HSE06 gives iron indium oxide (FeInO4) [P2_1/c] (fixed RuInO4 cell) a maximum site-projected spin moment of 3.233 μB.

PBEsol gives intermetallic CrCu3Al2 [Cmmm] a magnetic moment of 0.56 μB/atom.

PBEsol predicts that calcium magnesium titanium oxide (CaMgTi2O6) [Pmn2_1] has an average volume per atom of 10.4 Å³ per atom.

HSE06 gives Ba2Ni3PdP8 [P-4m2] (remark: doubtful: it includes the strain energy of another functional's geometry) an E_form of -0.73 eV atom⁻¹.

PBEsol gives CaCu2In [R-3m] (remark: without LO-TO splitting) a highest Γ-point phonon frequency of 211 1/cm.

HSE06 gives Mg2TeSO8 [P-4m2] an effective mass of electrons of 0.91 m_0.

LDA gives C6H10INO2 [P-1] (at 2 GPa) a calculated direct band gap of 3.496 eV.

PBEsol gives HfGeO4 [I-4m2] (remark: without LO-TO splitting) a highest Γ-point phonon frequency of 733 1/cm.

HSE12s gives magnesium cadmium zinc telluride (Mg3Cd2ZnTe6) [P-4m2] a calculated direct band gap of 2.394 eV.

WC predicts that bismuth oxide (Bi2O3) [P-42_1c] (under uniaxial strain of -0.5% in the [110] direction) has a calculated direct band gap of 1.670 eV. Measurements on unstrained Bi2O3 (β, tetragonal, P-421c) find a band gap of 2.58 eV.

PBEsol predicts that copper thallium sulfide (CuTlS2) [P-4m2] has a power reflection coefficient at 589 nm of 28.14 %, a real refractive index (589 nm) of 2.471, a k (589 nm) of 1.306, a real refractive index (193 nm) of 1.763 and a k (193 nm) of 1.616.

HISS gives intermetallic MnFe2Co4Pt2 [P3m1] (remark: doubtful: the cells may be in different spin or electronic states, so their differences needn't come from the stated change) a magnetic moment of 2.04 μB/atom.

N12-SX predicts that SnPSe [Pnna] (-3% equibiaxial strain in (001), other strain components zero) has a calculated E_g of 2.01 eV.

RPA@r2SCAN gives intermetallic Pd3Al [Fm-3m] an E_form of -0.60 eV atom⁻¹.

TM gives vanadium molybdenum oxide (V2MoO6) [P-31m] (biaxially strained by +2.4% in the (0001) plane) a DOS near E_F (about ±0.2 eV) of 0.322 states/eV per atom, a spin polarisation in the vicinity of the Fermi level of 98.48 % and a maximum site-projected spin moment of 1.420 μB.

LDA predicts that Hf3Mo2C2N3 [R3m] (P = 2.5 GPa) has a DOS near E_F (about ±0.2 eV) of 0.381 states/eV per atom.